First-principles data

According to r2SCAN, double perovskite NaLa<sub>2</sub>IrO<sub>6</sub> has a bulk over shear modulus of 2.27, a longitudinal sound speed of 4.98 km/s, a transverse sound speed of 2.63 km/s, a mean sound speed of 2.94 km/s, a Debye temperature of 368 K and a minimum lattice thermal conductivity of 1.0 W/(m K). At the r2SCAN+rVV10 level, LaSnBi2 [P4/mmm] (remark: metallic, and in good metals electrons carry most of the heat) shows a bulk over shear modulus of 4.03, a longitudinal sound speed of 2.86 km/s, a transverse sound speed of 1.24 km/s, a mean sound speed of 1.40 km/s, a Debye temperature of 134 K and a minimum lattice thermal conductivity of 0.31 W/(m K). At the r2SCAN level, WRu<sub>3</sub>Ga<sub>2</sub> [P4/mmm, tetragonal] (remark: metallic, and in good metals electrons carry most of the heat) shows a bulk over shear modulus of 2.64, a longitudinal sound speed of 5.48 km/s, a transverse sound speed of 2.75 km/s, a mean sound speed of 3.08 km/s, a Debye temperature of 381 K and a minimum lattice thermal conductivity of 1.1 W/(m K). At the r2SCAN level, Zr<sub>3</sub>NiRhCuAl<sub>3</sub> [P-6, hexagonal] (remark: metallic, and in good metals electrons carry most of the heat) shows a bulk over shear modulus of 2.08, a longitudinal sound speed of 6.07 km/s, a transverse sound speed of 3.28 km/s, a mean sound speed of 3.66 km/s, a Debye temperature of 428 K and a minimum lattice thermal conductivity of 1.1 W/(m K). According to r2SCAN, PtTi<sub>3</sub>Te<sub>6</sub> [R-3, rhombohedral] (remark: metallic, and in good metals electrons carry most of the heat) has a bulk over shear modulus of 1.92, a longitudinal sound speed of 3.56 km/s, a transverse sound speed of 1.97 km/s, a mean sound speed of 2.20 km/s, a Debye temperature of 224 K and a minimum lattice thermal conductivity of 0.49 W/(m K). According to r2SCAN, TiPd<sub>5</sub>Ag<sub>2</sub> [I4/mmm, tetragonal] (remark: metallic, and in good metals electrons carry most of the heat) has a bulk over shear modulus of 2.70, a longitudinal sound speed of 4.72 km/s, a transverse sound speed of 2.35 km/s, a mean sound speed of 2.64 km/s, a Debye temperature of 316 K and a minimum lattice thermal conductivity of 0.85 W/(m K). According to r2SCAN+rVV10, BaS2F10 [C2/c] has a bulk over shear modulus of 2.30, a longitudinal sound speed of 2.93 km/s, a transverse sound speed of 1.54 km/s, a mean sound speed of 1.72 km/s, a Debye temperature of 211 K and a minimum lattice thermal conductivity of 0.57 W/(m K). According to r2SCAN, CoPd<sub>5</sub>P [P4/mmm, tetragonal] (remark: metallic, and in good metals electrons carry most of the heat) has a bulk over shear modulus of 2.78, a longitudinal sound speed of 5.12 km/s, a transverse sound speed of 2.52 km/s, a mean sound speed of 2.83 km/s, a Debye temperature of 345 K and a minimum lattice thermal conductivity of 0.95 W/(m K). According to r2SCAN+U+rVV10, CaMn<sub>3</sub>Cl<sub>8</sub> [R-3m, rhombohedral] has a bulk over shear modulus of 1.86, a longitudinal sound speed of 3.72 km/s, a transverse sound speed of 2.08 km/s, a mean sound speed of 2.32 km/s, a Debye temperature of 239 K and a minimum lattice thermal conductivity of 0.53 W/(m K). At the r2SCAN level, Sr<sub>2</sub>NiPt<sub>3</sub>Ga<sub>4</sub> [P-4m2, tetragonal] (remark: metallic, and in good metals electrons carry most of the heat) shows a bulk over shear modulus of 4.88, a longitudinal sound speed of 3.70 km/s, a transverse sound speed of 1.49 km/s, a mean sound speed of 1.68 km/s, a Debye temperature of 187 K and a minimum lattice thermal conductivity of 0.52 W/(m K). According to r2SCAN, Nd<sub>2</sub>Cu<sub>2</sub>Cd [P4/mbm, tetragonal] (remark: metallic, and in good metals electrons carry most of the heat) has a bulk over shear modulus of 3.71, a longitudinal sound speed of 3.40 km/s, a transverse sound speed of 1.52 km/s, a mean sound speed of 1.71 km/s, a Debye temperature of 180 K and a minimum lattice thermal conductivity of 0.45 W/(m K). According to r2SCAN, Sr<sub>5</sub>In<sub>2</sub>Al<sub>3</sub>Sn [P-6m2, hexagonal] (remark: metallic, and in good metals electrons carry most of the heat) has a bulk over shear modulus of 1.75, a longitudinal sound speed of 3.89 km/s, a transverse sound speed of 2.22 km/s, a mean sound speed of 2.47 km/s, a Debye temperature of 236 K and a minimum lattice thermal conductivity of 0.48 W/(m K).